DFT results

Crystal  Case  Functional  Remark  ΔE_mix vs. isostructural 2D BP and 2D AlP [meV atom⁻¹]
AlBP2  sheet  PET-OMat-S+D3(BJ) (machine-learned potential)  doubtful: the cell and its end members may not have kept one structure  219.4